Hf2ZnAl3 [R-3m]
functional: r2SCAN
remark: without LO-TO splitting
top zone-centre optical mode: 488 cm⁻¹

calcium dioxide (CaO2) [Immm, orthorhombic], at 5 GPa
functional: r2SCAN
lowest ω_opt(Γ) (< 0 if imaginary): 254.4 cm⁻¹

AuPd2V [P4/mmm, tetragonal], +0.75% uniaxial strain along [100]
functional: r2SCAN
c-axis length: 7.864 Å
mass per unit volume: 12.66 g/cm^3
mean distance to the closest neighbouring atom: 2.674 Å
distance from gold to the closest atom in its first coordination shell: 2.761 Å
longest Au–neighbour distance in the first coordination sphere: 2.913 Å
average strain perpendicular to the loading direction: -0.232 %

TaCs3Se2Po2 [Fmm2, orthorhombic]
functional: PBEsol+SOC
calculated E_gap: 1.3 eV